{"compound": "HfAu5Al4", "space_group": "P4/mmm", "method": "GGA-PBEsol", "bulk modulus B0 [GPa]": 141}
{"compound": "YZn2Al2", "space_group": "I4/mmm, #139", "method": "PET-OMat-S (machine-learned potential)", "bulk modulus B0 [GPa]": 80}
{"compound": "Ca3GaO", "space_group": "Pm-3m, #221", "method": "HSEsol", "bulk modulus B0 [GPa]": 56}
{"compound": "TiV5", "space_group": "P-3m1, #164", "method": "PET-MAD-S 1.6 (machine-learned potential)", "bulk modulus B0 [GPa]": 124}
{"compound": "W2RhAg", "space_group": "I4/mmm, #139", "method": "MACE-MPA-0 (machine-learned potential)", "bulk modulus B0 [GPa]": 267}
{"compound": "ScInCdSe3", "space_group": "Cmcm", "method": "r²SCAN", "remark": "doubtful: this method may have relaxed the cell to another structure than the given one", "bulk modulus B0 [GPa]": 23}
{"compound": "Ta2Ru2IrCo3", "space_group": "C2/m", "method": "GGA-PBEsol", "bulk modulus B0 [GPa]": 294}
{"compound": "RhPt2Zn", "space_group": "Cmmm, #65", "method": "PET-OMat-S (machine-learned potential)", "bulk modulus B0 [GPa]": 207}
{"compound": "Mg2Hf3GeO10", "space_group": "Cm", "method": "GGA-PBEsol", "bulk modulus B0 [GPa]": 155}
{"compound": "Sr4ZnO5", "space_group": "I4/mmm, #139", "method": "rigid-ion Morse (force field)", "bulk modulus B0 [GPa]": 79}
{"compound": "Zr3V3Au2", "space_group": "R32, #155", "method": "PET-OMat-S (machine-learned potential)", "bulk modulus B0 [GPa]": 123}
{"compound": "AlB5N6", "space_group": "R3, #146", "method": "PET-OMAD-S (machine-learned potential)", "bulk modulus B0 [GPa]": 322}
{"compound": "BaPt3", "space_group": "R-3m", "method": "HSE", "bulk modulus B0 [GPa]": 88}
{"compound": "Au3Ag4", "space_group": "Immm, #71", "method": "MACE-MPA-0 (machine-learned potential)", "bulk modulus B0 [GPa]": 100}
{"compound": "CaMgRh2N2", "space_group": "P4/mmm, #123", "method": "r²SCAN", "bulk modulus B0 [GPa]": 128}
{"compound": "In4NAs2P", "space_group": "P3m1, #156", "method": "PET-MAD-S 1.6 (machine-learned potential)", "bulk modulus B0 [GPa]": 69}
{"compound": "InAlO3", "space_group": "R3c, #161", "method": "GGA-PBEsol", "bulk modulus B0 [GPa]": 181}
{"compound": "ScNiCuAl", "space_group": "F-43m, #216", "method": "HSE", "bulk modulus B0 [GPa]": 122}
{"compound": "CsYTlInI6", "space_group": "R3, #146", "method": "GGA-PBEsol", "bulk modulus B0 [GPa]": 11}
{"compound": "AgAl3Bi2Te2", "space_group": "P-4m2, #115", "method": "GGA-PBEsol", "bulk modulus B0 [GPa]": 46}
{"compound": "Ga5P2As2Sb", "space_group": "Imm2", "method": "r²SCAN", "bulk modulus B0 [GPa]": 74}
{"compound": "RbYTe2", "space_group": "R3m", "method": "GGA-PBEsol", "bulk modulus B0 [GPa]": 30}
{"compound": "InGa6As7", "space_group": "R3m, #160", "method": "GGA-PBEsol", "bulk modulus B0 [GPa]": 66}
{"compound": "TaW2Mo", "space_group": "C2/m, #12", "method": "SevenNet-l3i5 (machine-learned potential)", "bulk modulus B0 [GPa]": 279}
{"compound": "Ta2TiN3", "space_group": "P-62c, #190", "method": "PET-OMat-S (machine-learned potential)", "bulk modulus B0 [GPa]": 272}
{"compound": "Hf3InN4", "space_group": "Pm-3m, #221", "method": "GGA-PBEsol", "bulk modulus B0 [GPa]": 238}
{"compound": "RbZnSb", "space_group": "P-6m2, #187", "method": "GGA-PBEsol", "bulk modulus B0 [GPa]": 28}
{"compound": "MnCo", "space_group": "P-6m2, #187", "method": "GGA-PBEsol", "bulk modulus B0 [GPa]": 307}
{"compound": "BaGeTe2", "space_group": "R-3m, #166", "method": "GGA-PBEsol", "bulk modulus B0 [GPa]": 41}
{"compound": "TaCuZn2", "space_group": "P4mm, #99", "method": "GGA-PBEsol", "bulk modulus B0 [GPa]": 146}
{"compound": "PbGe5", "space_group": "Imm2", "method": "SevenNet-0 (machine-learned potential)", "bulk modulus B0 [GPa]": 44}
{"compound": "Ca2PtO4", "space_group": "Cmmm, #65", "method": "MACE-MPA-0 (machine-learned potential)", "bulk modulus B0 [GPa]": 97}